trigonal Al2B4N5As (space group P3m1, No. 156) / PBE+D3(BJ) / density of states within about 0.4 eV of the Fermi energy 0.161 states/eV per atom